Calculated properties

DFT-LDA gives the rhombohedral Sn2Si7C(11-20) surface (#160) (3.8 Å film) a work function of 4.75 eV. vdW-DF2 predicts that the tetragonal Ni2PdCo(110) surface (#123) (7.3 Å film) has a work function of 5.28 eV. DFT-LDA predicts that a (110)-oriented film of InCuAuY (about 10 Å thick, with Ag for the outermost Au) has a work function of 3.80 eV. r²SCAN+SOC predicts that the tetragonal Nb3Ta2Zr(110) surface (#123) (7.0 Å film) has a work function of 4.64 eV. r²SCAN+SOC predicts that the (110) surface of Y4Au3Zn (P4/mmm) (12.6 Å film) has a work function of 3.42 eV. DFT (PBEsol) predicts that a (110)-oriented film of AlNiP (about 12 Å thick (on the ordered crystal's own axes), with In for the outermost Al) has a work function of 4.29 eV. HSE03 gives the (0001) surface of GaAlP2 (R-3m) (12.9 Å film) a work function of 4.46 eV. r²SCAN+SOC predicts that the (110) surface of MgYPdAu (F-43m) (7.2 Å film) has a work function of 3.47 eV. HSE06 hybrid DFT gives the B2 TcV(110) surface (8.5 Å film) a work function of 4.83 eV. DFT (PBEsol) predicts that the tetragonal Au4Pt(101) surface (#87) (10.3 Å film) has a work function of 5.30 eV. r²SCAN+D3(BJ)-ATM gives the tetragonal Sc5Sb4S(100) surface (#139) (8.1 Å film) a work function of 3.95 eV. r2SCAN meta-GGA gives a (110)-oriented film of CuSc2S (about 10 Å thick (on the ordered crystal's own axes), with Y for the outermost Sc) a work function of 2.81 eV. HSE06 hybrid DFT predicts that a (101)-oriented film of Cu5AgPt4 (about 8 Å thick ({501} on the underlying tetragonal axes), with Ru for the outermost Cu) (remark: doubtful) has a work function of 4.83 eV. DFT (PBEsol) predicts that the (110) surface of IrRh2Ni2Al5 (P4/mmm) (6.2 Å film) has a work function of 4.88 eV. DFT (PBEsol) predicts that the tetragonal AlTa2O6(001) surface (#136) (8.9 Å film) has a work function of 4.38 eV. DFT (PBEsol) predicts that the orthorhombic BiInO4(100) surface (#65) (10.2 Å film) has a work function of 7.25 eV. r²SCAN+D3(BJ)-ATM gives the hexagonal Zr2Hf(10-10) surface (#191) (17.1 Å film) a work function of 3.19 eV. optPBE-vdW predicts that a (101)-oriented film of Ag3Pd4 (about 8 Å thick ({771} on the underlying cubic axes)) has a work function of 4.84 eV. DFT (PBEsol) predicts that the (100) surface of Y3Fe2B2N3 (I4/mmm) (6.8 Å film) has a work function of 3.23 eV. MS1 predicts that the (100) surface of PbTe2 (I4/mcm) (6.9 Å film) has a work function of 4.76 eV. WC predicts that the (010) surface of BaAgCrTe3 (P21/m) (8.5 Å film) has a work function of 3.79 eV. HISS predicts that the tetragonal ThP2S6(100) surface (#84) (13.9 Å film) has a work function of 5.85 eV. r²SCAN+SOC gives the tetragonal TaHfGe(001) surface (#129) (7.4 Å film) a work function of 3.03 eV. DFT-LDA gives the (0001) surface of HfGe2 (P6222) (16.3 Å film) a work function of 4.07 eV. r2SCAN meta-GGA gives the (11-20) surface of LaPdCuGa (R3m) (8.7 Å film) a work function of 3.76 eV. DFT-LDA gives the tetragonal MnSi2(001) surface (#139) (7.3 Å film) a work function of 4.69 eV. r²SCAN+rVV10 predicts that the rhombohedral Ni2Pt2Fe(11-20) surface (#160) (5.3 Å film) has a work function of 4.76 eV. r2SCAN meta-GGA gives the hexagonal InAuSc(10-10) surface (#189) (17.6 Å film) a work function of 4.43 eV. HISS predicts that the orthorhombic CoHfGe(001) surface (#62) (3.6 Å film) has a work function of 3.68 eV. HSE06 hybrid DFT gives the tetragonal Ba2O(100) surface (#129) (5.1 Å film) a work function of 2.15 eV. r2SCAN meta-GGA gives the hexagonal ordered Zr0.5Ti0.5As(11-20) surface (#186) (3.7 Å film) a work function of 4.58 eV. DFT (PBEsol) gives the tetragonal Ag2AuS2(101) surface (#139) (7.2 Å film) a work function of 5.47 eV.